r²SCAN predicts that the (010) Cu2GeTe2S surface (space group No. 44) has a surface energy of 0.26 J/m².

r2SCAN+rVV10 gives the (10-1) surface of CrTe16Se7O56 (space group Cm) (no spin) a surface energy of 0.72 J/m².

r²SCAN predicts that the (201) GaY4Te3 surface (space group No. 65) has a surface energy of 0.56 J/m².

r²SCAN gives the (111) KSbO3-type Ru3Bi3O11 surface a surface energy of 1.07 J/m².

r2SCAN+rVV10 gives the (100) RhLuGe surface (space group No. 62) a surface energy of 2.01 J/m².

r²SCAN gives the (010) surface of BaCoO2 (space group Cmcm) a surface energy of 0.64 J/m².

r²SCAN gives the (081) Zn6Mg5 surface (space group No. 65) a surface energy of 0.82 J/m².

r²SCAN predicts that the (01-1) Sc7BiY8O24 surface (space group No. 2) has a surface energy of 1.20 J/m².